DFT results

- GeMg2N4Si in Pc, No. 7: HSE06 (remark: doubtful: it includes the strain energy of another functional's geometry) enthalpy of mixing ΔH_mix from the Pna21 end members MgSiN2 and MgGeN2 2.549 meV per atom